DFT (r2SCAN) gives MgSc2O4 (space group Pnma) a r2SCAN high-frequency relative permittivity of 3.92.